Computed values

## Mo₄K₅O₁₄F in C2/c
r2SCAN results
mh* along b: 13 m₀
m* of holes at 12° from the c-axis: 14 m₀

## Ag₃OF in P2₁/c
r2SCAN results
mh* along b: 0.48 m₀
hole band mass in a direction inclined at 8° to [100]: 2.9 m₀
valence-band hole effective mass at an angle of 8° to the reciprocal axis c*: 14 m₀

## InMnYSe₃ in Cmcm
r2SCAN+rVV10 results
effective mass of holes in the a direction: 0.68 m₀
mh* (∥ c): 1.1 m₀
mh* along b: 1.4 m₀

## RbK4CuO2Se in P4/mmm
r2SCAN+rVV10 results
ab-plane hole mass: 3.7 m₀
mh* (∥ c): 21 m₀